With PBEsol, we obtain for RuAl(110) / TiN(111) (Ti-terminated) coincidence interface containing interstitial C (areal solute density 1/1.64 nm⁻², commensurate 13:21 surface cells, θ = 11.3°, ε(TiN) = 1.7%, -1.2%) (remark: not checked against measurements; an idealized interface, with no sites tried inside the TiN) an interstitial segregation energy from bulk RuAl at the lowest-energy segregation site (negative if exothermic) of -1.72 eV.
Calculations on B in an interstitial site of the Σ3 (112)[1-10] symmetrical tilt boundary in CsCl-structured RuAl (one impurity atom per 0.87 nm²) with r2SCAN (remark: not checked against measurements; the host has moments that may be an artifact) yield an interstitial segregation energy from bulk RuAl at the lowest-energy segregation site (negative if exothermic) of -1.34 eV.